Mo on V's site in IrV3O9 [C2/c] (site 4e at 0 0.47 0.25) was studied in r²SCAN with HSE06 band edges (remark: further charges may be stable), where its unpaired electrons (charge +1) equals 0.00 and its unpaired electrons (charge 0) equals 1.